First-principles data

Q: What does HSE06-D3(BJ)//r2SCAN+rVV10 give for the reaction Mn(SCH3)* + Cl* + CH3SH(g) → Mn(SCH3)2* + HCl(g) at a top Mn atom (originally bonded to 5 Cl) on (10$\bar{1}$4) MnCl$_{2}$ (1.58 nm² slab cell) (remark: not checked against measurements)?
A: The reaction energy of the ligand's uptake is 0.37 eV.

Task: estimate the rev-vdW-DF2//r2SCAN+rVV10 result for the reaction Ga(NMe2)* + F* + Ga(NMe2)3(g) → Ga(NMe2)2* + GaF(NMe2)2(g) at a top Ga atom (originally bonded to 6 F) on sixfold-coordinated site on GaF$_{3}$(01$\bar{1}$2) (2.01 nm² slab cell) (remark: not checked against measurements; a state may be metastable).
Answer: reaction energy of the ligand's uptake -0.37 eV

Q: What does HSE06-D3(BJ)//r2SCAN+rVV10 give for the reaction Ti* + F* + Ga(NMe2)3(g) → Ti(NMe2)* + GaF(NMe2)2(g) at a top Ti atom (originally bonded to 4 O and 2 F) on anatase TiO$_{2}$(101) fluorinated to 10.3 F per nm² (1.16 nm² slab cell) (remark: not checked against measurements)?
A: The reaction energy of the ligand's uptake is -0.45 eV.

Task: estimate the HSE06-D3(BJ)//r2SCAN+rVV10 result for the reaction Zr(OH)3* + F* + H2O(g) → Zr(OH)4* + HF(g) at a top Zr atom (originally bonded to 6 F) on β-ZrF4(100) (1.54 nm² cell) (remark: not checked against measurements).
Answer: reaction energy of the ligand's uptake 0.45 eV

Q: What does RPBE//r2SCAN+rVV10 give for the reaction Hf* + CO(g) → Hf(CO)* at the added Hf atom (originally bonded to 6 F) on HfF4(100) with one added HfF4 unit (1.52 nm² cell) (remark: not checked against measurements)?
A: The reaction energy of the ligand's uptake is -0.15 eV.

Task: estimate the r2SCAN+rVV10 result for the reaction Sn(OH)2* + F* + H2O(g) → Sn(OH)3* + HF(g) at a top Sn atom (originally bonded to 6 F) on (001) SnF$_{4}$ (1.65 nm² slab cell) (remark: not checked against measurements).
Answer: reaction energy of the ligand's uptake 0.01 eV

Task: estimate the rev-vdW-DF2//r2SCAN+rVV10 result for the reaction Zr(acnac)* + F* + Hacnac(g) → Zr(acnac)2* + HF(g) (acnac = 4-iminopent-2-en-2-olate) at a top Zr atom (originally bonded to 6 F; already out on the surface, 6.4 Å from its lattice site) on F-covered monoclinic ZrO$_{2}$($\bar{1}$11), 18.0 F atoms/nm² (on a reconstructed surface, cell area 1.33 nm²) (remark: not checked against measurements; includes a rearrangement of the surface; the surface has many rebuilt forms, and lower ones may exist; the surface is metastable, as it has a lower form).
Answer: reaction energy of the ligand's uptake -0.48 eV

Task: estimate the HSE06-D3(BJ)//r2SCAN+rVV10 result for the reaction Al(NMe2)* + F* + Ga(NMe2)3(g) → Al(NMe2)2* + GaF(NMe2)2(g) at a top Al atom (originally bonded to 3 F and 3 O) on fluorinated alpha-Al$_{2}$O$_{3}$(0001), 10.2 F/nm² (on a reconstructed surface, cell area 1.37 nm²) (remark: not checked against measurements; the surface has many rebuilt forms, and lower ones may exist).
Answer: reaction energy of the ligand's uptake -0.58 eV

Q: What does RPBE//r2SCAN+rVV10 give for the reaction Al(OH)2* + F* + H2O(g) → Al(OH)3* + HF(g) at a top Al atom (originally bonded to 6 F) on 6-coordinate surface site on α-AlF$_{3}$(01$\bar{1}$2) (1.92 nm² slab cell) (remark: not checked against measurements; a state may be metastable)?
A: The reaction energy of the ligand's uptake is 0.37 eV.

Task: estimate the RPBE//r2SCAN+rVV10 result for the reaction La(tfac)* + Htfac(g) → La(tfac)2* + H* (on O) (tfac = trifluoroacetylacetonate) at a top La atom (originally bonded to 6 O) on bare (0001) surface of hexagonal La$_{2}$O$_{3}$ (1.20 nm² slab cell) (remark: not checked against measurements; crowded by its periodic images).
Answer: reaction energy of the ligand's uptake -0.60 eV

Task: estimate the rev-vdW-DF2//r2SCAN+rVV10 result for the reaction Pb(Me2amd)* + F* + H(Me2amd)(g) → Pb(Me2amd)2* + HF(g) (Me2amd = N,N'-dimethylacetamidinate) at a top Pb atom (originally bonded to 7 F) on beta-PbF$_{2}$ (111) (1.35 nm² slab cell) (remark: not checked against measurements; may include a rearrangement of the surface).
Answer: reaction energy of the ligand's uptake 0.70 eV

Q: What does HSE06-D3(BJ)//r2SCAN+rVV10 give for the reaction Hf(acac)3* + F* + Sn(acac)2(g) → Hf(acac)4* + SnF(acac)(g) at a top Hf atom (originally bonded to 6 F) on HfOF$_{2}$ in amorphous form (1.39 nm² slab cell) (remark: not checked against measurements; a state may be metastable; crowded by its periodic images; one site of one small amorphous model)?
A: The reaction energy of the ligand's uptake is 0.54 eV.

Q: What does rev-vdW-DF2//r2SCAN+rVV10 give for the reaction Si(Me2amd)2* + H(Me2amd)(g) → Si(Me2amd)3* + H* (on O) (Me2amd = N,N'-dimethylacetamidinate) at a top Si atom (originally bonded to 4 O) on amorphous SiO$_{2}$ presenting 1.4 free OH per nm² (1.45 nm² slab cell) (remark: not checked against measurements; a state may be metastable; another Si also takes a fifth neighbour, which the equation doesn't show; one patch of a glass that a learned potential made; the site is in a strained three-membered ring; the surface is metastable, as it has a lower form)?
A: The reaction energy of the ligand's uptake is 0.30 eV.

Task: estimate the r2SCAN+rVV10 result for the reaction Fe* + F* + SiCl4(g) → FeCl* + SiFCl3(g) at a top Fe atom (originally bonded to 5 F) on FeF3(01-12) at its fivefold site (1.33 nm² cell) (remark: not checked against measurements; a state may be metastable).
Answer: reaction energy of the ligand's uptake -0.64 eV

Task: estimate the RPBE//r2SCAN+rVV10 result for the reaction Sc* + F* + Hacnac(g) → Sc(acnac)* + HF(g) (acnac = 4-iminopent-2-en-2-olate) at a top Sc atom (originally bonded to 5 F) on 5-coordinated surface site of ScF$_{3}$ (100) (1.62 nm² slab cell) (remark: not checked against measurements; includes a rearrangement of the surface).
Answer: reaction energy of the ligand's uptake 0.46 eV

Q: What does rev-vdW-DF2//r2SCAN+rVV10 give for the reaction La(CH3COO)* + Cl* + CH3COOH(g) → La(CH3COO)2* + HCl(g) at a top La atom (originally bonded to 8 Cl) on (10$\bar{1}$0) LaCl$_{3}$ (1.96 nm² slab cell) (remark: not checked against measurements)?
A: The reaction energy of the ligand's uptake is -0.15 eV.